a shorted capacitor of wurtzite AlN (0001) between CoAl(110) electrodes, 8 cation planes thick, CsCl-type CoAl strained to fit the film, abrupt single-domain model, polarized from bottom to top, with one N vacancy in the outermost layer at the top interface, one per 42 Å², neutral cell by PBEsol with a finer k-mesh on r²SCAN+rVV10 geometries (remark: not checked against measurements; an energy is sensitive to spin; includes a slide or shear of the stack) => defect formation energy of the vacancy (chemical potential from N2 at 0 K, no correction applied) 3.09 eV
TiN/o-Hf0.5Zr0.5O2/TiN stack in short circuit ((001)-oriented Pca2_1 film, Ti-terminated (111) electrodes), 8 cation planes thick, ordered alloy, rock-salt TiN strained to fit the film, abrupt single-domain model, polarization counted from cubic fluorite, polarized from bottom to top, with one O vacancy between cation planes 5 and 6 from the bottom, on a site that is threefold in the bulk, one per 79 Å², neutral cell by LDA on r²SCAN+rVV10 geometries (remark: not checked against measurements; the film became distorted at an interface) => defect formation energy of the vacancy (chemical potential from O2 at 0 K, no correction applied) 6.73 eV
wurtzite Al0.67Sc0.33N(0001) film sandwiched between Ti-terminated TiN(111) electrodes under short-circuit conditions, 8 cation planes thick, ordered alloy with zigzag chains of the rarer cation, rock-salt TiN strained to fit the film, abrupt single-domain model, polarized from bottom to top, with one N vacancy in the layer of cation plane 4 from the bottom, one per 55 Å², neutral cell by PBEsol with a finer k-mesh on r²SCAN+rVV10 geometries (remark: not checked against measurements; the electrode is strained by up to 5.6%) => defect formation energy of the vacancy (chemical potential from N2 at 0 K, no correction applied) 4.42 eV